DFT results

Within EAM (force field), Fe3CoPtNi (P3m1) is found to have a C44 of 65.53 GPa, a polycrystalline Poisson's ratio ν (Hill average) of 0.340, a longitudinal acoustic velocity (polycrystalline average) of 5.167 km s⁻¹, a polycrystalline transverse sound velocity of 2.546 km s⁻¹ and a θD from elastic constants of 377.5 K.

Within GGA-PBE, In3Al2PAs4 (R3m) is found to have a C44 of 26.75 GPa, a polycrystalline Poisson's ratio ν (Hill average) of 0.272, a Vickers hardness (empirical model) of 4.636 GPa, a longitudinal acoustic velocity (polycrystalline average) of 4.628 km s⁻¹, a polycrystalline transverse sound velocity of 2.590 km s⁻¹ and a θD from elastic constants of 288.1 K.

Within PET-OMat-S (machine-learned potential), Pb4PdFe (#97) is found to have a C44 of 18.27 GPa.

Within MACE-MPA-0 (machine-learned potential), ordered Ge2.5Si0.5N4 (#82) is found to have a C44 of 129.9 GPa, a polycrystalline Poisson's ratio ν (Hill average) of 0.282 and a Vickers hardness (empirical model) of 14.40 GPa.